LAK on r2SCAN geometries run on amorphous InGaZnO4 of low density (5.24 g/cm³), H atom (neighbours In at 1.79 Å (which has 4 O), In at 2.14 Å (5 O); nearest O at 2.62 and 2.77 Å) at an O vacancy holding two H (charge +1; as two H on metals; the missing O was bonded to 2 In and 2 Zn; nearest metals In at 2.0 Å, In at 2.2 Å, Zn at 2.2 Å, Zn at 2.3 Å and Ga at 3.4 Å) (remark: a learned potential made the glass; this form is never the stable one in HSE06) finished: spin-up minus spin-down s-electron count in the atomic PAW sphere = 0.000 electrons